Simulation summary

r2SCAN meta-GGA predicts that Sn at the Σ3(111)[1-10] symmetric tilt CTB of fcc Ir (dopant on Ir site, 5.21 dopant atoms/nm²) has a minimum Sn-Ir internuclear distance of 2.72 Å, a Bader-analysis charge state of the tin solute (negative = electrons gained) of 1.17 e and an extra boundary-normal displacement of the grains compared with the clean boundary (positive = expansion) of 0.14 Å.